## RaGe₇N₁₀(011) in #7
DFT-r2SCAN results
remark: may be polar
specific surface energy: 1.44 J m⁻²

## Ag4HgGe2S7 in Cc, (10-1) surface
r2SCAN+rVV10 results
specific surface energy: 0.48 J m⁻²

## ErRhP(101) in #109
DFT-r2SCAN results
specific surface energy: 1.57 J m⁻²

## Li₂SrSnTe₄(110) in #121
r2SCAN+rVV10 results
specific surface energy: 0.41 J m⁻²